r²SCAN run on CaMgNi4 (F-43m) finished: net spin moment = 0.23 μB/atom
HSE06+D3 run on LaCu₃S₃ (R3̄) finished: net spin moment = 0.00 μB/atom
r²SCAN run on Mn₃FeCo₄Sb₂ (I4/mmm) (remark: the magnetic order is undecided) finished: net spin moment = 0.00 μB/atom
PBEsol run on Lu₃RhZn₂N (Fd3̄m) finished: net spin moment = 0.00 μB/atom
r²SCAN run on Dy₄OsIn (F4̄3m) (remark: 4f moments left out) finished: net spin moment = 0.00 μB/atom
r²SCAN+rVV10 run on CsSc₃Zr₄N₈ (P2/m) finished: net spin moment = 0.00 μB/atom
r²SCAN+rVV10 run on Cs3K(TeO3)2 (P321) finished: net spin moment = 0.00 μB/atom
r²SCAN+rVV10 run on CsY21Ni14Si14Cl14 (P-3) finished: net spin moment = 0.00 μB/atom
HSE06 run on LaBiAl₂O₆ (Pmc2₁) finished: net spin moment = 0.00 μB/atom
HSEsol run on KAs₃O₆ (P2₁) finished: net spin moment = 0.00 μB/atom
r²SCAN run on Pt4Cu3Sb (R-3m) finished: net spin moment = 0.00 μB/atom
r²SCAN+U+rVV10 run on CrOF (Pmmn) finished: net spin moment = 0.00 μB/atom
r²SCAN run on Mn₁₁Pt₂₉ (R3̄m) finished: net spin moment = 0.82 μB/atom
r²SCAN run on BaCa₂Ru₂O₇ (Cmc2₁) (remark: the magnetic order is undecided) finished: net spin moment = 0.33 μB/atom
r²SCAN+rVV10 run on Cs₂RbAl₂AsSe₃ (Pmn2₁) finished: net spin moment = 0.00 μB/atom
HSE06 run on Sn₃O₄ (P4₂/mbc) finished: net spin moment = 0.00 μB/atom
HSE06 run on AgAlSiO₄ (R3c) finished: net spin moment = 0.00 μB/atom
r²SCANh run on Ca23PdSn4O32 (P2/m) finished: net spin moment = 0.00 μB/atom
r²SCAN+D4 run on HfGeTe₄ (Cmc2₁) finished: net spin moment = 0.00 μB/atom
r²SCAN run on Mg4ZnS5 (P21) finished: net spin moment = 0.00 μB/atom
r²SCAN run on Zr₂NiSi₄SbTe (P4mm) finished: net spin moment = 0.00 μB/atom
r²SCAN run on RuSiAsP (Pmc2₁) finished: net spin moment = 0.00 μB/atom
B3LYP run on Ca₁₅Sn₁₆RuO₄₈ (R3) finished: net spin moment = 0.00 μB/atom
r²SCAN+rVV10 run on MgBe3Se3S (Pm) finished: net spin moment = 0.00 μB/atom
r²SCAN run on CoSn (P63/mmc) (remark: the magnetic order is undecided) finished: net spin moment = 0.00 μB/atom
r²SCAN run on YMg₃N₃ (P3̄1m) finished: net spin moment = 0.00 μB/atom
HSE06 run on MgCd₃GeS₆ (Cc) finished: net spin moment = 0.00 μB/atom
HSE06 run on Ba₅SrIn₄O₁₂ (Cmmm) finished: net spin moment = 0.00 μB/atom
r²SCAN+rVV10 run on IrSiTe (C2/c) finished: net spin moment = 0.00 μB/atom
r²SCAN run on V₄Si₂C (Pbam) finished: net spin moment = 0.00 μB/atom
r²SCAN run on Pb₂Lu₂O₇ (Fd3̄m) finished: net spin moment = 0.00 μB/atom
r²SCAN+rVV10 run on BaSrZnTeO6 (P42/nnm) finished: net spin moment = 0.00 μB/atom